RbYO2 (R-3m), +3.38% shear strain between [11-20] and [1-100] / DFT-LDA (remark: doubtful) / hole mass (harmonic mean over directions) 0.998 m_e
Au2GeSe3 (Cc) / r2SCAN meta-GGA / hole mass (harmonic mean over directions) 0.768 m_e